Q: What does LC-ωPBE-D3(BJ)/SMD//B3LYP-D4 give for the silicon nitride wet-etch step in which aqueous HF with acetic acid breaks the Si-N bond of the model cluster Si(OH)₃-N(SiH₃)₂ (3 additional explicit water molecules, 1 M preassociated etchant, alternative associative pathway, not the lowest path found) (remark: this method missed its lab check; ωB97M-V's Si-N barriers are far below those from measured etch rates)?
A: The ΔG‡(25 °C, largest rise from reactants or any earlier minimum) is 66.4 kJ mol⁻¹.

Q: What does DLPNO-CCSD(T)/CBS//B3LYP-D4 plus ωB97M-V/SMD solvation give for the aqueous cleavage of the Si-O bond of SiH3-OH by HF2⁻ (3 further explicit waters, etchant at 1 mol/L, an alternative to the lowest path found, associative path) (remark: this method missed its lab check; rough, as a constrained structure stands in for a saddle)?
A: The ΔG‡(25 °C, largest rise from reactants or any earlier minimum) is 66.8 kJ mol⁻¹.

Q: What does ωB97M-V/C-PCM//B3LYP-D4 give for the breaking of the Si-Ge bond in a cluster model of SiGe, SiH(GeH₃)F-GeH₃, on reaction with HF₂⁻ in the aqueous phase (3 additional explicit water molecules, 1 M etchant, associative mechanism) (remark: this method missed its lab check; rough, as its top isn't a saddle; B3LYP-D4 and ωB97M-V disagree, so the saddle may be misplaced; ωB97M-V's barriers for Ge and SiGe are far above those from measured etch rates)?
A: The ΔG‡(25 °C, largest rise from reactants or any earlier minimum) is 49.7 kJ mol⁻¹ and the log10 of the per-bond transition state theory rate in s⁻¹ at 25 °C in 1 M etchant is 4.1.

Task: estimate the PBE0-D3(BJ)/SMD//B3LYP-D4 result for the aqueous cleavage of the Si-Ge bond of Si(GeH3)3-GeH3 (a cluster model of SiGe) by water (3 further explicit waters, in pure water, direct path with no adduct) (remark: this method missed its lab check; rough, as its top isn't a saddle; ωB97M-V's barriers for Ge and SiGe are far above those from measured etch rates).
Answer: ΔG‡(25 °C, largest rise from reactants or any earlier minimum) 144.9 kJ mol⁻¹ and log10 of the Eyring rate constant per bond (s⁻¹) in pure water at 25 °C -12.6

Task: estimate the LC-ωPBE-D3(BJ)/SMD//B3LYP-D4 result for the aqueous cleavage of the Si-H bond of SiH-H on an edge of a ten-atom cage cut from silicon and capped with H, as on a (100) face (a cluster model of silicon) by HF2⁻ (3 further explicit waters, etchant at 1 mol/L, associative path) (remark: this method missed its lab check; a structure keeps a stray imaginary mode; the vibrations don't confirm a saddle; B3LYP-D4 and ωB97M-V disagree, so the saddle may be misplaced).
Answer: ΔG‡(25 °C, largest rise from reactants or any earlier minimum) 109.1 kJ mol⁻¹ and log10 of the per-bond transition state theory rate in s⁻¹ at 25 °C in 1 M etchant -6.3

Task: estimate the PBE0-D3(BJ)/SMD//B3LYP-D4 result for the aqueous oxidation of the Si-Ge bond of SiH2(OH)-GeH3 (a cluster model of SiGe) by H2O2 (3 further explicit waters, etchant at 1 mol/L, multistep oxidation) (remark: this method missed its lab check; ωB97M-V's barriers for Ge and SiGe are far above those from measured etch rates).
Answer: ΔG‡(25 °C, largest rise from reactants or any earlier minimum) 79.6 kJ mol⁻¹ and log10 of the per-bond transition state theory rate in s⁻¹ at 25 °C in 1 M etchant -1.2

Task: estimate the LC-ωPBE-D3(BJ)/SMD//B3LYP-D4 result for HF attack on a SiH(GeH₃)F-GeH₃ cluster representing SiGe with Si–Ge bond rupture in aqueous medium (3 additional explicit water molecules, 1 M etchant, associative mechanism) (remark: this method missed its lab check; ωB97M-V's barriers for Ge and SiGe are far above those from measured etch rates).
Answer: ΔG‡(25 °C, largest rise from reactants or any earlier minimum) 99.9 kJ mol⁻¹ and log10 of the per-bond transition state theory rate in s⁻¹ at 25 °C in 1 M etchant -4.7

Q: What does LC-ωPBE-D3(BJ)/SMD//B3LYP-D4 give for the aqueous cleavage of the Y-O bond of Y(OH)F(H2O)-OY(OH)2(H2O) (a cluster model of Y2O3) by HF (3 further explicit waters, etchant at 1 mol/L, a path on which the metal first binds the new group) (remark: this method missed its lab check; another path, with a much lower barrier, may be taken instead; the metal has fewer neighbors than in many solids, so may react far more easily than its film; the metal may hold too few waters; ωB97M-V's barriers on metals are below measured ones; forms with a further bridge, which can be much lower, were left out)?
A: The ΔG‡(25 °C, largest rise from reactants or any earlier minimum) is 41.2 kJ mol⁻¹ and the log10 of the per-bond transition state theory rate in s⁻¹ at 25 °C in 1 M etchant is 5.6.

Q: What does ωB97M-V/C-PCM//B3LYP-D4 give for HF attack on a Zr(OH)₃-OZr(OH)₃ cluster representing ZrO₂ with Zr–O bond rupture in aqueous medium (with 3 extra explicit water molecules and 1 M etchant, route where the new group first attaches to the metal) (remark: this method missed its lab check; the metal has fewer neighbors than in many solids, so may react far more easily than its film; the metal may hold too few waters; ωB97M-V's barriers on metals are below measured ones; forms with a further bridge, which can be much lower, were left out)?
A: The ΔG‡(25 °C, largest rise from reactants or any earlier minimum) is 66.2 kJ mol⁻¹ and the log10 of the per-bond transition state theory rate in s⁻¹ at 25 °C in 1 M etchant is 1.2.

Q: What does r²SCAN-D4/SMD//B3LYP-D4 give for the Si–C cleavage reaction Si(OH)₃–CH₃ + F⁻ + NH₄⁺ in water (cluster model of low-k OSG) (3 further explicit waters, etchant at 1 mol/L, its parts already together, an alternative to the lowest path found, dissociative path) (remark: this method missed its lab check; rough, as a constrained structure stands in for a saddle)?
A: The ΔG‡(25 °C, largest rise from reactants or any earlier minimum) is 173.7 kJ mol⁻¹.

Task: estimate the ωB97M-V/SMD//B3LYP-D4 result for Si-Si bond cleavage in Si(SiH₃)₂(OH)-SiH₃ (a cluster model of silicon) by NH₃ in aqueous solution (3 extra explicit H2O, [etchant] = 1 M, direct route, no adduct) (remark: this method missed its lab check).
Answer: ΔG‡(25 °C, largest rise from reactants or any earlier minimum) 117.5 kJ mol⁻¹, log10 of the per-bond transition state theory rate in s⁻¹ at 25 °C in 1 M etchant -7.8 and Eyring log(k2/M⁻¹ s⁻¹) per bond at 25 °C and infinite dilution -7.8

Q: What does r²SCAN-D4/SMD//B3LYP-D4 give for ethylenediamine-assisted hydrolysis of the Si–O bond in Si(OH)F₂-OSiH₃ (SiO₂ cluster model) in aqueous solution (3 additional explicit water molecules, 1 M etchant, associative mechanism) (remark: this method missed its lab check)?
A: The maximum Gibbs energy rise from the reactants or any on- or off-path minimum to a later transition state at 25 °C is 40.7 kJ mol⁻¹ and the log10 of the per-bond transition state theory rate in s⁻¹ at 25 °C in 1 M etchant is 5.7.

Task: estimate the ωB97M-V/SMD//B3LYP-D4 result for the aqueous cleavage of the In-O bond of In(OH)F(H2O)-OIn(OH)2(H2O) (a cluster model of In2O3) by H2O2 (keeping its O-O bond) (3 further explicit waters, etchant at 1 mol/L, a path on which the metal first binds the new group) (remark: this method missed its lab check; the metal has fewer neighbors than in many solids, so may react far more easily than its film; the metal may hold too few waters; ωB97M-V's barriers on metals are below measured ones; forms with a further bridge, which can be much lower, were left out).
Answer: ΔG‡(25 °C, largest rise from reactants or any earlier minimum) 53.3 kJ mol⁻¹ and log10 of the per-bond transition state theory rate in s⁻¹ at 25 °C in 1 M etchant 3.4

Task: estimate the LC-ωPBE-D3(BJ)/SMD//B3LYP-D4 result for the aqueous oxidation of the Ge-H bond of GeH3-H by HO2⁻ (3 further explicit waters, etchant at 1 mol/L, one-step oxidation) (remark: this method missed its lab check; ωB97M-V's barriers for Ge and SiGe are far above those from measured etch rates).
Answer: ΔG‡(25 °C, largest rise from reactants or any earlier minimum) 163.2 kJ mol⁻¹ and log10 of the per-bond transition state theory rate in s⁻¹ at 25 °C in 1 M etchant -15.8

Q: What does LC-ωPBE-D3(BJ)/SMD//B3LYP-D4 give for HCl attack on a Hf(OH)₃-OHf(OH)₃ cluster representing HfO₂ with Hf–O bond rupture in aqueous medium (3 more waters included explicitly, 1 mol dm⁻³ etchant with its components already associated, metal first takes up the new ligand) (remark: this method missed its lab check; the metal has fewer neighbors than in many solids, so may react far more easily than its film; the metal may hold too few waters; ωB97M-V's barriers on metals are below measured ones; forms with a further bridge, which can be much lower, were left out)?
A: The ΔG‡(25 °C, largest rise from reactants or any earlier minimum) is 57.2 kJ mol⁻¹ and the log10 k (Eyring, per bond, k in s⁻¹, 25 °C, 1 M preassociated etchant) is 2.8.

Task: estimate the ωB97M-V/SMD//B3LYP-D4 result for the aqueous cleavage of the Si-O bond of Si(OH)2(O⁻)-OSiH3 (a cluster model of SiO2 in an alkali) by water (helped by H3PO4) (3 further explicit waters, etchant at 1 mol/L, associative path) (remark: this method missed its lab check).
Answer: ΔG‡(25 °C, largest rise from reactants or any earlier minimum) 56.6 kJ mol⁻¹ and log10 of the per-bond transition state theory rate in s⁻¹ at 25 °C in 1 M etchant 2.9

Q: What does LC-ωPBE-D3(BJ)/SMD//B3LYP-D4 give for HF attack on a Zr(OH)₂F-OZr(OH)₃ cluster representing ZrO₂ with Zr–O bond rupture in aqueous medium (extra explicit H2O: 3, etchant: 1 mol/L, path: alternative to lowest found, mechanism: metal binds incoming group first) (remark: this method missed its lab check; the metal has fewer neighbors than in many solids, so may react far more easily than its film; the metal may hold too few waters; ωB97M-V's barriers on metals are below measured ones; forms with a further bridge, which can be much lower, were left out)?
A: The ΔG‡(25 °C, largest rise from reactants or any earlier minimum) is 49.6 kJ mol⁻¹.

Q: What does r²SCAN-D4/SMD//B3LYP-D4 give for the breaking in water of the tungsten–oxygen bond of WO₂(OH)-OWO₂OH, a cluster mimicking WO₃, by NH₂OH binding through its own oxygen (with 3 extra explicit water molecules and 1 M etchant, route where the new group first attaches to the metal) (remark: this method missed its lab check; rough, as its top isn't a saddle; B3LYP-D4 and ωB97M-V disagree, so the saddle may be misplaced; the metal has fewer neighbors than in many solids, so may react far more easily than its film; the metal may hold too few waters; ωB97M-V's barriers on metals are below measured ones; forms with a further bridge, which can be much lower, were left out)?
A: The ΔG‡(25 °C, largest rise from reactants or any earlier minimum) is 54.8 kJ mol⁻¹ and the log10 of the per-bond transition state theory rate in s⁻¹ at 25 °C in 1 M etchant is 3.2.

Task: estimate the ωB97M-V/SMD//B3LYP-D4 result for the aqueous cleavage of the Si-N bond of Si(OH)3-NHSiF3 (a cluster model of silicon nitride) by H3PO4 (3 further explicit waters, etchant at 1 mol/L, an alternative to the lowest path found, associative path) (remark: this method missed its lab check; ωB97M-V's Si-N barriers are far below those from measured etch rates).
Answer: ΔG‡(25 °C, largest rise from reactants or any earlier minimum) 71.0 kJ mol⁻¹

Q: What does LC-ωPBE-D3(BJ)/SMD//B3LYP-D4 give for the cleavage of the Si-N bond in SiF₃-NHSiH₃ (a Si3N4 model cluster) by aqueous F⁻ (1 further explicit water, etchant at 1 mol/L, associative path) (remark: this method missed its lab check; another path, with a much lower barrier, may be taken instead; with so few waters the separated reactants lie too high, so the etchant seems too reactive; ωB97M-V's Si-N barriers are far below those from measured etch rates)?
A: The ΔG‡(25 °C, largest rise from reactants or any earlier minimum) is 67.2 kJ mol⁻¹ and the log10 of the per-bond transition state theory rate in s⁻¹ at 25 °C in 1 M etchant is 1.0.

Q: What does ωB97M-V/SMD//B3LYP-D4 give for wet-chemical Si-Ge bond oxidation in SiGe (Si(GeH₃)(OH)₂-GeH₃ cluster) by aqueous H₂O₂ containing HCl (microsolvated by 3 additional waters, 1 M etchant with its components preassociated, oxidation via a stepwise route) (remark: this method missed its lab check; ωB97M-V's barriers for Ge and SiGe are far above those from measured etch rates)?
A: The ΔG‡(25 °C, largest rise from reactants or any earlier minimum) is 95.3 kJ mol⁻¹ and the log10 k (Eyring, per bond, k in s⁻¹, 25 °C, 1 M preassociated etchant) is -3.9.

Task: estimate the r²SCAN-D4/SMD//B3LYP-D4 result for the aqueous cleavage of the Si-Ge bond of Si(OSiH3)3-GeH3 (a cluster model of SiGe under its native oxide) by water (extra explicit H2O: 3, medium: pure water, mechanism: associative) (remark: this method missed its lab check; ωB97M-V's barriers for Ge and SiGe are far above those from measured etch rates).
Answer: ΔG‡(25 °C, largest rise from reactants or any earlier minimum) 88.7 kJ mol⁻¹ and log10 of the Eyring rate constant per bond (s⁻¹) in pure water at 25 °C -2.7

Task: estimate the ωB97M-V/C-PCM//B3LYP-D4 result for the reaction of the F⁻ anion with GeF₃–SiH₃ (model compound for SiGe) that cleaves the Ge–Si linkage in water (3 additional explicit water molecules, 1 M etchant, associative mechanism) (remark: this method missed its lab check; ωB97M-V's barriers for Ge and SiGe are far above those from measured etch rates).
Answer: ΔG‡(25 °C, largest rise from reactants or any earlier minimum) 156.8 kJ mol⁻¹ and log10 of the per-bond transition state theory rate in s⁻¹ at 25 °C in 1 M etchant -14.7

Q: What does ωB97M-V/C-PCM//B3LYP-D4 give for the aqueous cleavage of the Si-H bond of Si(SiH3)(PH2)(OH)-H (a cluster model of silicon with phosphorus) by F⁻ (with 3 extra explicit water molecules and 1 M etchant, via an associative route other than the lowest route identified) (remark: this method missed its lab check)?
A: The ΔG‡(25 °C, largest rise from reactants or any earlier minimum) is 77.6 kJ mol⁻¹.

Task: estimate the PBE0-D3(BJ)/SMD//B3LYP-D4 result for the cleavage of the Si-N bond in Si(OH)₃-NHSi(OH)₃ (a Si3N4 model cluster) by aqueous F⁻ (3 additional explicit water molecules, 1 M etchant, associative mechanism) (remark: this method missed its lab check; ωB97M-V's Si-N barriers are far below those from measured etch rates).
Answer: ΔG‡(25 °C, largest rise from reactants or any earlier minimum) 45.3 kJ mol⁻¹ and log10 of the per-bond transition state theory rate in s⁻¹ at 25 °C in 1 M etchant 4.9

Task: estimate the r²SCAN-D4/SMD//B3LYP-D4 result for Si-F cleavage by OH⁻(aq) in Si(OH)₂F-F (with 3 extra explicit water molecules and 1 M etchant, via an associative route other than the lowest route identified) (remark: this method missed its lab check).
Answer: ΔG‡(25 °C, largest rise from reactants or any earlier minimum) 52.1 kJ mol⁻¹

Q: What does PBE0-D3(BJ)/SMD//B3LYP-D4 give for the neutral hydrolysis of the Ge–H bond of SiGe in aqueous media (cluster model: Ge(SiH₃)₂F–H) (extra explicit H2O: 3, medium: pure water, mechanism: associative) (remark: this method missed its lab check; ωB97M-V's barriers for Ge and SiGe are far above those from measured etch rates)?
A: The ΔG‡(25 °C, largest rise from reactants or any earlier minimum) is 121.9 kJ mol⁻¹ and the log10 of the Eyring rate constant per bond (s⁻¹) in pure water at 25 °C is -8.6.

Task: estimate the ωB97M-V/C-PCM//B3LYP-D4 result for Si-Si bond cleavage in Si(OH)₂F-SiH₃ (a cluster model of silicon) by HF₂⁻ in aqueous solution (3 additional explicit water molecules, 1 M etchant, associative mechanism) (remark: this method missed its lab check).
Answer: ΔG‡(25 °C, largest rise from reactants or any earlier minimum) 59.4 kJ mol⁻¹ and log10 of the per-bond transition state theory rate in s⁻¹ at 25 °C in 1 M etchant 2.4

Task: estimate the r²SCAN-D4/SMD//B3LYP-D4 result for the aqueous oxidation of the In-P bond of In(OH)2(H2O)-PH2 (a cluster model of InP) by H2O2 (3 further explicit waters, etchant at 1 mol/L, multistep oxidation) (remark: this method missed its lab check; the metal has fewer neighbors than in many solids, so may react far more easily than its film; the metal may hold too few waters; ωB97M-V's barriers on metals are below measured ones).
Answer: ΔG‡(25 °C, largest rise from reactants or any earlier minimum) 79.0 kJ mol⁻¹ and log10 of the per-bond transition state theory rate in s⁻¹ at 25 °C in 1 M etchant -1.0

Q: What does ωB97M-V/SMD//B3LYP-D4 give for the Si-Si cleavage reaction between F⁻(aq) and the Si(SiH₃)F₂-SiH₃ cluster model of silicon (with 3 extra explicit water molecules and 1 M etchant, via an associative route other than the lowest route identified) (remark: this method missed its lab check; rough, as a constrained structure stands in for a saddle)?
A: The ΔG‡(25 °C, largest rise from reactants or any earlier minimum) is 57.2 kJ mol⁻¹.

Task: estimate the ωB97M-V/C-PCM//B3LYP-D4 result for the aqueous oxidation of the Si-C bond of Si(OH)3-CH2SiH3 (a cluster model of SiC or SiCO) by peracetic acid (pathway other than the lowest located, oxidation via two or more elementary steps, 3 additional waters treated explicitly, 1 molar etchant) (remark: this method missed its lab check; probably too high, as this functional overestimates saddles with a long O-O bond).
Answer: ΔG‡(25 °C, largest rise from reactants or any earlier minimum) 171.1 kJ mol⁻¹

Q: What does PBE0-D3(BJ)/SMD//B3LYP-D4 give for the aqueous cleavage of the Si-N bond of Si(NH2)3-N(SiH3)2 (a cluster model of silicon nitride) by water (helped by ethylenediamine) (3 further explicit waters, etchant at 1 mol/L, a second alternative to the lowest path found, associative path) (remark: this method missed its lab check; ωB97M-V's Si-N barriers are far below those from measured etch rates)?
A: The ΔG‡(25 °C, largest rise from reactants or any earlier minimum) is 79.9 kJ mol⁻¹.